| Crystal | Functional | Remark | Result |
|---|---|---|---|
| HfS2 on BiITe | HSE06 with r²SCAN's spin-orbit shift | - | calculated bandgap of the bottom layer 1.17 eV; calculated bandgap of the top layer 2.01 eV |
| antimonene/GaSe bilayer | HSE06 with r²SCAN's spin-orbit shift | - | calculated bandgap of the bottom layer 2.98 eV; calculated bandgap of the top layer 1.47 eV |
| P-3m1 Cs2PtC2(10-10) on Pca21 ZrO2(210) | r²SCAN+rVV10 | - | separation work 0.872 J m⁻²; shortest distance across the interface 2.80 angstrom; interface dipole -2.89 eV |
| I4/mcm Ta2Ni(110) contact to P42/nmc ZrO2(001) | r²SCAN+rVV10 with HSE06 band edges | this method failed a lab check: a barrier's change between two metals on one substrate | n-type barrier height 1.04 eV; p-type barrier height 4.65 eV |
| I-42d AgInSe2(110) on P41212 SiO2(100) | r²SCAN+rVV10 | - | shortest distance across the interface 2.06 angstrom |
| interface between Ru(0001) and Sr-terminated SrHfO3(010) | r²SCAN+rVV10 | this method failed a lab check: a work of adhesion's change between two substrates | ideal work of separation (W_sep) 1.07 J m⁻²; work of adhesion (capped at twice the metal surface energy) 1.07 J m⁻²; contact angle (CA) 132 ° |
| Fm-3m Cu(111) on top of P4/mmm BaNb7O9(001) | r²SCAN+rVV10 | - | separation work 1.36 J m⁻²; shortest distance across the interface 2.48 angstrom; contact potential difference 1.97 eV |
| Pnma FeB(110) on Pna21 BiInO3(010) | r²SCAN+rVV10 with HSE06 band edges | this method failed a lab check: a barrier's change between two metals on one substrate | n-type barrier height 1.03 eV; p-type barrier height 2.81 eV |
| film of F-43m CuBr(100) on I-4 Cu2ZnSnS4(100) | r²SCAN+rVV10 with HSE06 band edges | - | E_v(film) - E_v(substrate) 0.151 eV; E_c(film) - E_c(substrate) 1.01 eV |
| Fm-3m ThN(100) on Fm-3m CaO(100) | r²SCAN+rVV10 | - | shortest distance across the interface 2.52 angstrom; interface dipole 1.60 eV |
| InAs/In0.125Al0.5Ga0.375As0.25Sb0.75 heterojunction on a (001) InAs substrate | HSE06 + spin-orbit coupling | - | E_c(second layer) - E_c(first layer) 1.13 eV; E_v(first layer) - E_v(second layer) -0.296 eV; calculated bandgap of the first layer 0.300 eV; calculated bandgap of the second layer 1.13 eV |
| film of Pnnm In4Se3(010) on P63/mmc SrCuAs(10-10) | r²SCAN+rVV10 with HSE06 band edges | - | E_v(film) - E_v(substrate) -0.940 eV; E_c(film) - E_c(substrate) -0.841 eV |
| Ir3Ta on an amorphous Al2O3 substrate | r²SCAN with HSE06 band edges | a learned potential made the glass; doubtful | p-type barrier height 3.61 eV |
| Fm-3m TmN(100) on top of Fd-3m Ge(111) | r²SCAN+rVV10 | - | separation work 1.28 J m⁻²; shortest distance across the interface 1.97 angstrom; interface dipole -1.30 eV |
| AlxGa1−xN (x = 0.625)/AlxGa1−xN (x = 0.6875) heterojunction on a (10−10) Al0.6875Ga0.3125N substrate | HSE06 + spin-orbit coupling | this method failed a lab check: barrier for holes | E_v(first layer) - E_v(second layer) 0.0596 eV |
| Cmcm Y3Ge4(001) contact to R3m InSe(0001) | r²SCAN+rVV10 with HSE06 band edges | this method failed a lab check: a barrier's change between two metals on one substrate | n-type barrier height 0.349 eV; p-type barrier height 0.775 eV |
| Si0.59375Ge0.34375Sn0.0625/Si1−xGex (x = 0.34375) heterojunction on a (001) Si0.8125Ge0.1875 substrate | HSE06 + spin-orbit coupling | - | E_c(second layer) - E_c(first layer) 0.00948 eV; E_v(first layer) - E_v(second layer) 0.205 eV; calculated bandgap of the first layer 0.753 eV; calculated bandgap of the second layer 0.967 eV |
| Pmc21 AlInN2(010) [wurtzite (10-10)] on top of P4/nmm CaHBr(001) | r²SCAN+rVV10 | - | separation work 0.327 J m⁻²; shortest distance across the interface 3.04 angstrom; interface dipole 0.579 eV |
| P4/nmm AgLaOS(001) on Cmcm Ta3N5(001) | r²SCAN+rVV10 with HSE06 band edges | - | E_v(film) - E_v(substrate) -0.113 eV; E_c(film) - E_c(substrate) 0.0457 eV |
| F-43m GaAs(110) on P63/mmc InGaO3(11-20) | r²SCAN+rVV10 | - | separation work 1.13 J m⁻²; shortest distance across the interface 1.83 angstrom; interface dipole 0.806 eV |
| Fm-3m Al(100) on top of Fm-3m LiF(100) | r²SCAN+rVV10 | - | shortest distance across the interface 3.09 angstrom; interface dipole 0.705 eV |
| film of P-3m1 La2O2S(0001) on Pnma YCuS2(001), lattice match 3 | r²SCAN+rVV10 with HSE06 band edges | - | E_v(film) - E_v(substrate) -0.0751 eV; E_c(film) - E_c(substrate) 1.36 eV |
| Im-3m W(110) on top of P63/mmc BaAgSb(11-20), lattice match 2 | r²SCAN+rVV10 | this method failed a lab check: work of separation | separation work 2.14 J m⁻² |
| Cmcm La3TaO7(110) on R-3m NaLuS2(0001) | r²SCAN+rVV10 | - | separation work 1.99 J m⁻²; shortest distance across the interface 2.28 angstrom; interface dipole 0.880 eV |